Calculated properties

Within r2SCAN meta-GGA, Pd migration by the interstitial mechanism in GaAs in F-43m (zinc-blende, charge 0) is found to have a migration barrier (in all three dimensions) of 0.11 eV.
Within r2SCAN meta-GGA, the triclinic V15TiO24(010) surface in P1 (terminated by a half-occupied layer of O, with a half-occupied layer of V, a half-occupied layer of O, 2 O and TiV beneath and, on the other side, terminated by a half-occupied layer of O, with a half-occupied layer of V, a half-occupied layer of O, 2 V, 2 O, 2 O, 2 V, 2 O, 2 V, 2 O, 2 O, 2 V, 2 O and 2 V beneath) is found to have a mean surface energy of 1.85 J/m² and a mean tensile surface stress averaged over directions of -0.7 N/m.
Within r2SCAN+rVV10 with HSE06 band edges, a missing cesium atom (VCs) in orthorhombic Sn3CdCs2Se8 in P212121 (4a position with (x, y, z) = (0.25, 0.88, 0.05)) (remark: further charges may be stable) is found to have an emission width at 300 K (electron capture at charge 0) of 0.43 eV.
Within r2SCAN meta-GGA, the fluorine–fluorine complex (FO–FO) in alpha-quartz SiO2 is found to have a binding energy (positive if they attract) (F_O(+1) + F_O(+1) → F_O–F_O(+2)) of -0.59 eV, a binding energy (positive if they attract) (F_O(-1) + F_O(+1) → F_O–F_O(0)) of 3.00 eV and a binding energy (positive if they attract) (F_O(-1) + F_O(-1) → F_O–F_O(-2)) of -0.82 eV.
the rhombohedral Al7Au3Sm(0001) surface in R-3c (terminated by a half-occupied layer of Sm, with 3 Al beneath) was studied in r2SCAN meta-GGA, where its surface energy equals 1.6 J/m².
monoclinic Ba4PN in P2/m was studied in r2SCAN+rVV10, where its layer spacing in the crystal equals 7.81 Å and its shortest contact between layers equals 5.16 Å.
Antisite selenium on the aluminum sublattice (SeAl) in monoclinic SnAl4Se7 in Pc (Wyckoff site 2a, (x, y, z) = (0, 0.06, 0), atomic chemical potentials minimizing the defect formation energy) was studied in r2SCAN+rVV10 with HSE06 band edges, where its formation energy with Fermi level at valence band top (charge -3) equals 7.71 eV.
Within r2SCAN+rVV10, a self-trapped hole (STH) in rhombohedral InGeSe in R-3m (remark: no self-trapped carrier was found) is found to have a trapping energy of 0.00 eV.
Within HSE06 hybrid DFT, a chlorine dopant on a tellurium site (ClTe) in zincblende ZnTe (remark: shallow levels aren't counted) is found to have a highest stable charge of 1 e.
Within r2SCAN meta-GGA, the fluoro-tremolite Mg5Ca2Si8O22F2(010) surface (terminated by a half-occupied layer of O, with Ca beneath) is found to have an outer atoms move out from slab middle (O) of -0.03 Å.
The (100) surface of C15 TaCo2 in Fd-3m (ending in Ta over 2 Co) was studied in r2SCAN meta-GGA, where its work function equals 4.0 eV.
The (10-14) surface of MgZnTeSe in R3m (ending in Mg over TeSe, from the bulk band edges) was studied in HSE06 hybrid DFT, where its electron affinity equals 3.2 eV.